Simulation summary

When a neutral Se interstitial in Cd<sub>3</sub>Se<sub>2</sub>Te (I-4m2) (relative to the pure elements, supercell of 30 atoms) is calculated with r²SCAN, the ΔE<sub>f</sub> is 1.21 eV.
When the neutral In vacancy (site 3 of 6) in a sheet of Ga<sub>2</sub>In<sub>6</sub>TeSe<sub>7</sub> (relative to the pure elements, supercell of 32 atoms) is calculated with HSE (remark: doubtful: it includes the strain energy of another functional's geometry), the ΔE<sub>f</sub> is 2.59 eV.
When a neutral Tl interstitial in Tl3CoCl5 (I4/mcm) (36-atom cell, from the pure elements) is calculated with PET-OMat-S (machine-learned potential), the ΔE<sub>f</sub> is 0.08 eV.
When a neutral Zr-on-Sn antisite in HfZrSn2S8 (C2/m) (24-atom cell, from the pure elements) is calculated with r2SCAN+SOC, the ΔE<sub>f</sub> is -4.09 eV.
We ran rev-vdW-DF2 on the neutral In vacancy (site 1 of 3) in In<sub>5</sub>Sc<sub>3</sub> (Cmmm) (Sc-rich environment, 32 atoms per supercell) (remark: doubtful: it includes the strain energy of another functional's geometry) and found that its ΔE<sub>f</sub> is 0.31 eV.
We ran r2SCAN+SOC on a neutral Ag interstitial in Au6AgSn (P-6m2) (24-atom cell, from the pure elements) (remark: doubtful: it includes the strain energy of another functional's geometry) and found that its ΔE<sub>f</sub> is 1.66 eV.
We ran DFT-LDA on a neutral Ru-on-Al antisite (8-fold site) in Al<sub>6</sub>Ni<sub>2</sub>CoRu<sub>3</sub> (I4/mmm) (relative to the pure elements, supercell of 24 atoms) (remark: doubtful: it includes the strain energy of another functional's geometry) and found that its ΔE<sub>f</sub> is 2.85 eV.
We ran SevenNet-0 (machine-learned potential) on the neutral Cu interstitial in ZnHgCdS<sub>3</sub> (P3m1) (relative to the pure elements, supercell of 24 atoms) (remark: doubtful) and found that its ΔE<sub>f</sub> is 0.70 eV.
When the neutral Rh vacancy (14-fold site) in Ga<sub>3</sub>Rh<sub>4</sub>Cr (R-3m) (relative to the pure elements, supercell of 32 atoms) is calculated with r²SCAN, the ΔE<sub>f</sub> is 1.70 eV.
We ran OFR2 on the neutral Cs vacancy (site 2 of 2) in Cs<sub>3</sub>As<sub>2</sub>Cl<sub>9</sub> (P-3m1) (relative to the pure elements, supercell of 28 atoms) (remark: doubtful: it includes the strain energy of another functional's geometry) and found that its ΔE<sub>f</sub> is 4.81 eV.
We ran PET-MAD-S 1.6 (machine-learned potential) on the neutral Se vacancy (site 6 of 7) in Re<sub>2</sub>W<sub>2</sub>SSe<sub>7</sub> (P1) (relative to the pure elements, supercell of 24 atoms) (remark: doubtful: it includes the strain energy of another functional's geometry) and found that its ΔE<sub>f</sub> is 2.26 eV.
When the neutral Zn vacancy (site 2 of 7) in Zn<sub>7</sub>S<sub>6</sub>Se (R3m) (relative to the pure elements, supercell of 42 atoms) is calculated with HSE (remark: doubtful: it includes the strain energy of another functional's geometry), the ΔE<sub>f</sub> is 5.14 eV.
When the neutral Cu interstitial in AsNbO<sub>4</sub> (P-1) (relative to the pure elements, supercell of 36 atoms) is calculated with PET-OMat-S+D3(BJ) (machine-learned potential), the ΔE<sub>f</sub> is 1.08 eV.
When the neutral Cu vacancy (next to 1 Cu and 2 Si) in Cu<sub>4</sub>Y<sub>3</sub>Si<sub>2</sub> (C2/m) (relative to the pure elements, supercell of 27 atoms) is calculated with HSE (remark: doubtful: it includes the strain energy of another functional's geometry), the ΔE<sub>f</sub> is 1.28 eV.
When a neutral Ti-on-Hf antisite in Hf2TiSi2 (P4/mbm) (30-atom cell, from the pure elements) is calculated with SCAN (remark: doubtful: it includes the strain energy of another functional's geometry), the ΔE<sub>f</sub> is 0.24 eV.
We ran r²SCAN on the neutral C vacancy (site 3 of 3) in Al<sub>2</sub>Mo<sub>2</sub>Ti<sub>3</sub>C<sub>3</sub> (R3m) (relative to the pure elements, supercell of 40 atoms) and found that its ΔE<sub>f</sub> is 2.44 eV.
We ran revTPSS on the neutral Li interstitial in WCoMg<sub>2</sub>O<sub>6</sub> (R3) (relative to the pure elements, supercell of 40 atoms) (remark: doubtful: it includes the strain energy of another functional's geometry) and found that its ΔE<sub>f</sub> is -0.89 eV.
We ran r²SCAN on the neutral Li vacancy (next to 8 Li) in TlLi<sub>3</sub> (Fm-3m) (Li-rich environment, 32 atoms per supercell) and found that its ΔE<sub>f</sub> is 0.81 eV.
When a neutral Ca vacancy in CaSiF6 (Fm-3m) (32-atom cell, from the pure elements) is calculated with r²SCAN, the ΔE<sub>f</sub> is 15.61 eV.
When a neutral N interstitial in Ti4SnTe8 (R-3m) (26-atom cell, from the pure elements) is calculated with r2SCAN+D3(BJ) (remark: doubtful: it includes the strain energy of another functional's geometry), the ΔE<sub>f</sub> is -0.71 eV.
We ran PET-OMat-S (machine-learned potential) on the neutral C interstitial in β-mercury (relative to the pure elements, supercell of 32 atoms) (remark: doubtful: it relaxed to a cell whose proportions differ from the given one's by over 8%) and found that its ΔE<sub>f</sub> is 4.52 eV.
When the neutral Ga vacancy in GaInB<sub>2</sub>As<sub>4</sub> (P1) (relative to the pure elements, supercell of 32 atoms) is calculated with DFT-LDA (remark: doubtful: it includes the strain energy of another functional's geometry), the ΔE<sub>f</sub> is 2.26 eV.
When a neutral In vacancy in LaInAl (P31m) (27-atom cell, from the pure elements) is calculated with PET-OMat-S (machine-learned potential), the ΔE<sub>f</sub> is 1.58 eV.
When a neutral As-on-Al antisite (site 1 of 2) in In3Ga2Al2As7 (P1) (28-atom cell, from the pure elements) is calculated with HSE (remark: doubtful: it includes the strain energy of another functional's geometry), the ΔE<sub>f</sub> is 2.74 eV.
When a neutral S vacancy (site 1 of 2) in Sc4AsS3 (I4/mmm) (32-atom cell, from the pure elements) is calculated with GGA-PBEsol, the ΔE<sub>f</sub> is 4.15 eV.
We ran DFT-LDA on a neutral Mg vacancy (site 2 of 2) in Mg3Y2Si3N8 (Pm) (32-atom cell, from the pure elements) (remark: doubtful: it includes the strain energy of another functional's geometry) and found that its ΔE<sub>f</sub> is 5.40 eV.
When a neutral Sn-on-Si antisite (site 2 of 7) in GeSi<sub>7</sub>C<sub>7</sub>Sn (Cm) (relative to the pure elements, supercell of 48 atoms) is calculated with PET-OMat-S (machine-learned potential), the ΔE<sub>f</sub> is 2.64 eV.
We ran GGA-PBEsol on the neutral Ta vacancy in NbTa<sub>2</sub>Hf<sub>2</sub>C<sub>5</sub> (I4/mmm) (relative to the pure elements, supercell of 50 atoms) and found that its ΔE<sub>f</sub> is 5.23 eV.
When a neutral S-on-Se antisite (site 2 of 3) in Pt<sub>2</sub>TaS<sub>3</sub>Se<sub>3</sub> (P3m1) (relative to the pure elements, supercell of 36 atoms) is calculated with rVV10, the ΔE<sub>f</sub> is -0.53 eV.
We ran r²SCAN on the neutral Sr vacancy in AuSr<sub>2</sub>Sb (P4/mmm) (relative to the pure elements, supercell of 32 atoms) and found that its ΔE<sub>f</sub> is 2.63 eV.
We ran DFT-LDA on the neutral H interstitial in La<sub>10</sub>Ge<sub>3</sub>As<sub>3</sub> (P31m) (relative to the pure elements, supercell of 48 atoms) (remark: doubtful: it includes the strain energy of another functional's geometry) and found that its ΔE<sub>f</sub> is -1.12 eV.
We ran GGA-PBEsol on a neutral Y-on-Cu antisite in CuScY (I4mm) (relative to the pure elements, supercell of 27 atoms) and found that its ΔE<sub>f</sub> is 1.49 eV.